First-principles data

Q: What does r2SCAN+rVV10 give for the reaction Hf(NMe2)4 → Hf(NMe2)3* + NMe2* (Hf(NMe2)4 = tetrakis(dimethylamido)hafnium) at a full inhibitor layer of pivalic acid (bound by tBuCOOH → C5H9O2* + ½ H2; 3.4 per nm²) on clean Cu(111) (lateral cell area: 1.48 nm²) (remark: an unconfirmed saddle; the inhibitors move aside, over an unknown barrier)?
A: The reacting Hf-N distance at the transition state is 3.18 Å and the reacting N-Cu distance at the transition state is 2.01 Å.